At the r2SCAN+U level, SnVF4 in Cmmm shows a d_NN(V–F) of 2.07 angstrom and a d_NN(Sn–F) of 2.38 angstrom. At the r²SCAN level, La2NiAl in R3m, #160 shows a plasma frequency of 3.31 eV, an rms Fermi velocity ⟨v_F²⟩^(1/2) of 3.16 ×10⁵ m/s, a ρλ of 15.0 ×10⁻¹⁶ Ω m², a lowest plasma frequency ω_p of 3.24 eV, a maximum plasma energy ħω_p of 3.46 eV and a resistivity × MFP along the best axis of 13.5 ×10⁻¹⁶ Ω m².